Simulation summary

A 2D form of CoRhS2Br2 (constrained to the CoCrS2Br2 lattice) was studied in revPBE (remark: doubtful), where its work function equals 5.83 eV.
Within PBE+D3, monoclinic CuC5N3H4S (P2_1) (at 6 GPa) (remark: doubtful) is found to have a hole effective mass (harmonic mean over directions) of 1.366 m_e.
thortveitite (Sc2Si2O7) (+2% equibiaxial strain in (001)) was studied in GGA-PBE, where its electron effective mass m* equals 2.13 m_e.
RuNiAl2 (P4/mmm) (-2% biaxial strain in the (110) plane) was studied in GGA-PBEsol, where its cell volume per atom equals 12.2 A^3/atom.
Within GFN1-xTB (tight binding), Pb5STe4 (I4/mmm) (+3% uniaxial strain along [100]) is found to have a cell volume per atom of 28.8 A^3/atom.
cubic potassium tantalum oxide KTaO3 (Pm-3m) was studied in GGA-PBE, where its lattice parameter a equals 4.029 Å, its mass density equals 6.808 g/cm3 and its mean NN distance equals 2.181 Å. In experiments on it, a = 3.989 Å (single crystal) and the density is 7.015 g/cm³ (cubic, single crystal).
Within r²SCAN, Li2BiNbO6 (R3) (on the lattice of Li2TaNbO6) is found to have a computed direct gap Eg,dir of 2.137 eV.
monoclinic Si3Ge5 (Cm) (+1.5% equibiaxial strain in (001)) was studied in Tersoff (force field), where its strain energy equals 5.193 meV/atom and its average in-plane normal stress (+ tensile, − compressive) equals 2.516 GPa.
trigonal Cd5ZnS2Se4 (P3m1) was studied in LDA, where its hole effective mass (harmonic mean over directions) equals 0.188 m_e.
Within r²SCAN, tetragonal ThCu2Pb2 intermetallic (P4/nmm) (constrained to the ThCu2Sn2 lattice) is found to have a density of states N(E) averaged over approximately EF ± 0.2 eV of 0.254 states/eV per atom.
hexagonal potassium tin phosphide KSnP (P6_3mc) was studied in MS2, where its cell volume per atom equals 29.3 A^3/atom.
Within GGA-PBEsol, orthorhombic scandium indium aluminum nitride ScInAlN3 (Imm2) is found to have a lattice parameter a of 3.102 Å, a b-axis lattice constant of 4.478 Å, a lattice constant c of 9.312 Å, a mass density of 5.875 g/cm3 and a mean NN distance of 2.125 Å.